Within Stillinger-Weber (force field), ordered ZnS0.25Te0.75 [Amm2] is found to have a lowest optical phonon at the zone centre (negative if imaginary) of 69.02 cm⁻¹. Within PET-MAD-S 1.6+D3(BJ) (machine-learned potential), KBaHgSb [F-43m] is found to have an energy of formation of -0.8 eV/atom. Within LDA, Nb6PtTi [Pm-3] is found to have a calculated band gap of 0.0 eV. Rb3CdH5 [I4/mcm] (+2.4% biaxial strain in the (001) plane, other dimensions held) was studied in r²SCAN, where its static permittivity equals 10. CdMg2Se2Te [Cmc2_1] was studied in LDA, where its mean electron mass equals 0.13 m_e. F8MgSrZn2 [Cmmm] (+2.4% biaxial strain in the (001) plane) was studied in PBEsol, where its static permittivity equals 10. aluminum antimonide (-1.2% biaxial strain in the (001) plane) was studied in HLE17, where its calculated smallest direct gap equals 1.657 eV. Experiment gives unstrained AlSb (F-43m) a smallest direct gap of 2.22 eV (300 K, optical). Cl2SSr2 [R-3m] was studied in LDA, where its hole mass (harmonic mean over directions) equals 0.925 m_e, its shear modulus (Hill average) equals 18.37 GPa, its Young's modulus (Hill average) equals 47.95 GPa, its elastic constant C11 equals 76.08 GPa and its elastic constant C12 equals 27.43 GPa.